Computed values

β-ZrF4(100) with one added ZrF4 unit, reaction Zr* + F* + Zn(C2H5)2(g) → Zr(C2H5)* + ZnF(C2H5)(g) at the added Zr atom (originally bonded to 6 F), 1.54 nm² cell
functional: ωB97M-V//r2SCAN+rVV10
remark: not checked against measurements
ΔE_rxn for the ligand-uptake step: 0.82 eV

InGaZnO4 (space group P2/m), Sb on Ga's site, with its cations ordered, in its lowest form at each charge
functional: r²SCAN
remark: not checked against measurements
relaxation volume of the defect with charge 0: 12.3 Å^3
slope of the defect formation energy versus biaxial strain in the (001) plane (tensile positive) for charge state 0: -87 meV/%
strain derivative of the defect formation energy under uniaxial tension along [100], charge state 0: 31 meV/%

amorphous In-Ga-Zn oxide (In:Ga:Zn = 2:1:1), Ga atom (neighbours O at 1.85, 1.87, 1.93, 1.97 and 2.02 Å; nearest metal Ga at 2.99 Å), defect-free, quenched sample 2
functional: HSE06 ΔSCF on r2SCAN geometries
remark: not checked against measurements; a learned potential made the glass
Ga 2p BE shift vs. mean Ga BE of the defect-free film: -0.14 eV

ScGe2 (space group Cmcm)
functional: LAK
remark: not checked against measurements
a-axis ρ₀λ figure of merit in the constant-mean-free-path approximation: 12.9 ×10⁻¹⁶ Ω m²
ρ₀λ product along b (constant mean free path approximation): 19.3 ×10⁻¹⁶ Ω m²
ρλ along the c axis at constant λ: 9.74 ×10⁻¹⁶ Ω m²
directionally averaged resistivity–mean free path product, constant-λ approximation: 12.9 ×10⁻¹⁶ Ω m²

gaseous IrFCl, name: chlorofluoroiridium
functional: binary-encounter-Bethe (BEB) theory on Hartree-Fock orbitals with an ωB97M-V threshold
remark: not checked against measurements; Hartree-Fock's electronic state may differ from DFT's
maximum total electron ionization cross section σ_max: 8.40 Å²
electron energy at which the ionization cross section peaks: 86 eV

Co(0001) (clean surface), N atom (in C6H18N3Si; bonded to 2 C and Si, and to Co of the surface; one of 2 alike) of reacted SiH(NMe2)3 (split into C6H18N3Si (on Co) and H (on Co)), adsorbate coverage of 1.19 per nm²
functional: PBEsol ΔSCF on r2SCAN+rVV10 geometries
remark: not checked against measurements; other products may be lower
N 1s binding energy shift with respect to N bound to 2 C and one Si in gaseous tris(dimethylamino)silane after addition of the adsorbate-free substrate's work function: 0.07 eV

perovskite SrTiO3 with 3 Ba for Sr in 4 formula units, lowest arrangement found, stress-free, space group Pm
functional: GGA-PBEsol
remark: not checked against measurements; a lower form of the perovskite cell exists
theoretical band gap: 2.20 eV

the reaction NH2* → NH* + H* on Ru/Si-terminated CsCl-type RuSi(110)
functional: RPBE//rev-vdW-DF2
remark: not checked against measurements
reaction energy at infinite separation of the adsorbed species: 0.22 eV